Simulation summary

compound & symmetry & theory & remark & intrinsic thermopower along the most conductive direction at 300 K [uV/K] & intrinsic thermopower along the most conductive direction at 600 K [uV/K] & intrinsic thermopower along the most conductive direction at 900 K [uV/K] & zero-doping Seebeck coefficient at 300 K in the second most conductive principal direction [uV/K] & zero-doping Seebeck coefficient at 600 K in the second most conductive principal direction [uV/K] & zero-doping Seebeck coefficient at 900 K in the second most conductive principal direction [uV/K] \\
\hline
HfTiS4 & C2/m & r2SCAN with spin–orbit coupling & The undoped crystal's own electrons and holes change the coefficient by 10 μV/K or more up to 10¹⁸ per cm³ at 600 K and up to 10¹⁹ at 900 K, and the second set's often at heavier doping and lower temperature too. Those values hang on the gap, and on giving electrons and holes the same relaxation time. r2SCAN usually makes a gap too narrow. HSE06 gives these bands a gap of 1.09 eV & 818 & -270 & -141 & -626 & 497 & 372 \\